Computed values

Crystal & Symmetry & Case & Method & Remark & Result \\
\hline
CsRbMnCl4 & I4mm & spins ferromagnetic & r²SCAN & doubtful & conduction-band effective mass 1.41 mₑ \\
AlCu2InO4 & P-3m1, No. 164 & on the lattice of ScCu2InO4 & PBE & - & c33 293.4 GPa; c44 30.08 GPa; Poisson's ratio from the Hill-averaged bulk and shear moduli 0.335; longitudinal wave velocity of the polycrystalline aggregate 5.119 km/s; polycrystalline transverse sound velocity 2.551 km/s; Debye temperature derived from elastic moduli 356.9 K \\
Au3Cu5Sn8 & P-3m1, No. 164 & - & vdW-DF-cx & - & E_f -0.04 eV/atom \\
Ga3AlB2N6 & Amm2, No. 38 & at 0.5 GPa & rev-vdW-DF2 & - & longest Al–neighbour distance in the first coordination sphere 1.790 angstrom; ΔV/V_0 -1.689 % \\